Calculated properties

Formula; Symmetry; System; Functional; Magnetic ions' share of the states at the poorer edge of the gap by DMFT, taken as 0 if there is no gap or a wide band sets it [%]
MnAs; P63/mmc; double counting: fixed, kelvin: 600; r2SCAN+DMFT at 600 K with a fixed double counting; 0.00
NiPd3; P4/mmm; double counting: fixed, kelvin: 600; r2SCAN+DMFT at 600 K with a fixed double counting; 0.00
Co3Rh2Pd4; Cm; double counting: fixed, kelvin: 600; r2SCAN+DMFT at 600 K with a fixed double counting; 0.00
FeNi11Al4; I4/mmm; double counting: fixed, kelvin: 600; r2SCAN+DMFT at 600 K with a fixed double counting; 0.00